Simulation summary

Within DFT-r2SCAN, a neutral vacant nitrogen site (next to 2 Ta) in Ta$_{2}$LaN$_{4}$ (Cmcm, orthorhombic) (42-site supercell) is found to have a near-Fermi-level density of states (DOS, window half-width ≈ 0.4 eV) of 0.215 states/eV per atom.

The (100) surface of SrLa7 (Immm) (7.4 Å film) was studied in DFT-PBEsol, where its surface energy per unit area equals 0.82 J m⁻².

Within DFT-r2SCAN, AgInSe$_{2}$ (AISe) (P3m1, trigonal) is found to have a heat of formation of -0.44 eV atom⁻¹. Experimentally, AgInSe2 (I-42d) has a formation enthalpy of -241.8 kJ/mol.

Within DFT-PBEsol, a potassium substitutional on barium in Cu$_{2}$BaO$_{2}$ (I4$_{1}$/amd, tetragonal) (1 in every 6 substituted) (remark: doubtful: it relaxed to a cell whose proportions differ from the given one's by over 8%) is found to have a substitution energy E$_{sub}$ of 2.67 eV.

a Ge$_{2}$Si$_{7}$C(11$\bar{2}$0) slab (R3m, rhombohedral) (slab thickness = 3.7 Å) was studied in sX-LDA (remark: doubtful: this k-mesh is coarse for a metal), where its ionisation energy equals 4.97 eV.

A neutral vacant cobalt site (site 2 of 4) in NiCo$_{7}$Fe$_{8}$ (I4/mmm, tetragonal) (relative to the pure elements, supercell of 32 atoms) was studied in MACE-MPA-0 (machine-learned potential), where its E$_{f}$ equals 1.69 eV.

Ag substituting for Ni (site 1 of 2) in La4Ni3O8 (I4/mmm) (1 in 6) was studied in DFT-PBEsol (remark: doubtful: two programs disagree under PBEsol), where its near-Fermi-level density of states (DOS, window half-width ≈ 0.4 eV) equals 0.328 states/eV per atom, its spin polarization ratio near the Fermi energy equals -1.46 % and its net magnetic moment of the simulation cell (spin only) equals 0.319 Bohr magnetons.

W substituting for V in VRuGa (I4mm) (1 in 9) was studied in DFT-PBEsol, where its near-Fermi-level density of states (DOS, window half-width ≈ 0.4 eV) equals 0.613 states/eV per atom.

Within M08-HX, a tellurium substitutional on selenium (next to 1 Ga) in GaLaSe$_{2}$ (Pm, monoclinic) (doped with 12.5% tellurium) (remark: doubtful: differences from other cells or methods may come from unequal k-meshes, smearings or other settings) is found to have a calculated maximum gap around the Fermi energy of 3.004 eV and a calculated E$_{gap}$ (HOMO-LUMO) of 3.004 eV.

Ga$_{2}$Zn$_{3}$Ag$_{2}$ (C2/m, monoclinic) was studied in PET-OMat-S (machine-learned potential) (remark: doubtful: it relaxed to a cell whose proportions differ from the given one's by over 8%), where its heat of formation equals 0.00 eV atom⁻¹.

The (110) surface of Rh3Ni (Pmmm) (8.6 Å film) was studied in DFT (LDA), where its WF equals 5.35 eV.

PtLa$_{2}$As$_{2}$ (P6$_{3}$/mmc, hexagonal) was studied in DFT-PBEsol, where its average volume per atom equals 24.6 Å^3/atom.